DFT results

1. MnGaGe in No. 129, Si incorporated on the Ge sublattice, 1 in 8: r2SCAN meta-GGA (remark: doubtful: the cells may be in different spin or electronic states, so their differences needn't come from the stated change) cell parameter a 3.909 angstrom, unit-cell parameter c 5.886 angstrom, ⟨d⟩ from the doped site to its 9 NNs 2.603 angstrom, relative change in mean atomic volume -6.327 %
2. Ge₂SnF₈ in No. 12: HSE06 hybrid DFT calculated energy gap 4.52 eV
3. PtGe₂ in No. 58, (110) facet, 8.5 Å film: HSEsol density of states N(E) averaged over approximately EF ± 0.4 eV 0.267 states/eV per atom
4. 211 MAX phase Ti₂AlC, Ge incorporated on the C sublattice, 1 in 8: r2SCAN+SOC (remark: doubtful: it includes the strain energy of another functional's geometry) energy of substitution 4.25 eV
5. YPd₂Al in No. 194, neutral Y-on-Pd antisite defect, 32-atom cell, from the pure elements: r2SCAN meta-GGA defect formation energy 2.80 eV
6. MnFeB₃ in No. 63: r2SCAN+rVV10 (remark: doubtful: it includes the strain energy of another functional's geometry) E_form -0.29 eV/atom
7. AgZn3InS5 in P1, Bi substituting for S (site 2 of 10), 1 in 20: PET-OMat-S (machine-learned potential) energy of substitution 3.13 eV
8. Ba2CaS3 in Immm, (100) surface, 8.6 Å film: HSE06 hybrid DFT surface energy per unit area 0.71 J/m2
9. Sc8C4N in R-3m: HLE17 (remark: doubtful: the average over energy may be far from the value at the Fermi level itself, and can even change the other way) density of states N(E) averaged over approximately EF ± 0.4 eV 0.603 states/eV per atom
10. PdNiTe in Pnma: r2SCAN meta-GGA cell parameter a 8.370 angstrom, b lattice parameter 3.796 angstrom, unit-cell parameter c 6.279 angstrom, ρ 9.745 g cm⁻³, nearest-neighbor distance averaged over all atoms 2.555 angstrom, min. internuclear distance 2.496 angstrom
11. Bi₂Sb₂STe₅ in No. 10, 2D form, 1 layer: r2SCAN+rVV10 ionisation energy 5.31 eV
12. Ti3Ru2 in P4/mmm, (110) surface, 6.5 Å film: HSE12 density of states N(E) averaged over approximately EF ± 0.2 eV 0.441 states/eV per atom
13. Li₂InGaS₄ in No. 82, Sn incorporated on the In sublattice, 1 in 4: DFT (PBEsol) (remark: doubtful) total spin magnetic moment of the cell 0.109 μB, maximum site-projected spin moment 0.021 μB
14. PuRh₃ in No. 221, (111) facet, 11.4 Å film: SCAN+rVV10 work function Φ 4.04 eV
15. MgZr₂N in No. 160, neutral Mg vacancy, 28-atom cell: r2SCAN+rVV10 density of states N(E) averaged over approximately EF ± 0.4 eV 0.639 states/eV per atom
16. Zr₂NiP₂ in No. 194: optPBE-vdW density of states N(E) averaged over approximately EF ± 0.2 eV 0.193 states/eV per atom
17. Y₈Ag₂Ga, film with its surfaces parallel to the (100) planes, about 8 Å thick (on the ordered crystal's own axes), with Cd for the outermost Ag: r2SCAN meta-GGA density of states N(E) averaged over approximately EF ± 0.2 eV 1.235 states/eV per atom
18. BaCuGa₂ in No. 63: r2SCAN meta-GGA Debye temperature ΘD from the average sound velocity 251.4 K
19. Ti₂Rh in No. 139, Na incorporated on the Ti sublattice, 1 in 18: DFT (PBEsol) energy of substitution 3.45 eV
20. La2Pd4InSi3 in P-4m2, neutral H interstitial, 30-atom cell, from the pure elements: DFT (PBEsol) defect formation energy 0.08 eV
21. AgCdGaTe₃ in No. 8: HSE06 hybrid DFT E_form -0.45 eV/atom
22. ScInGaN3 in Cc, Ti substituting for Sc, 1 in 6: r2SCAN meta-GGA energy of substitution 1.37 eV
23. In₄Al₃As₂Sb₅ in No. 8, Mg incorporated on the In sublattice (site 3 of 4), 1 in 12: r2SCAN meta-GGA cell parameter a 7.624 angstrom, b lattice parameter 4.402 angstrom, unit-cell parameter c 25.63 angstrom, ⟨d⟩ from the doped site to its 4 NNs 2.754 angstrom, relative change in mean atomic volume -0.559 %
24. Ga₃PAs₂ in No. 12: DFT-LDA calculated energy gap 0.00 eV